{"formula": "ZrBe2", "sg": "P6/mmm", "xc": "DFT (r2SCAN)", "compression modulus [GPa]": 123}
{"formula": "monoclinic O11Sc2Si4", "sg": "C2", "xc": "DFT (r2SCAN)", "shear modulus [GPa]": 65, "elastic modulus [GPa]": 164}
{"formula": "orthorhombic Ga4K3NaO8", "sg": "Pca2_1", "xc": "hybrid DFT (HSE06)", "calculated direct band gap [eV]": 4.85}
{"formula": "tetragonal Al2GeTe", "sg": "I-42d", "xc": "G0W0 from r²SCAN", "calculated minimum direct gap minus fundamental gap from G0W0, excluding exciton binding [eV]": 0.00}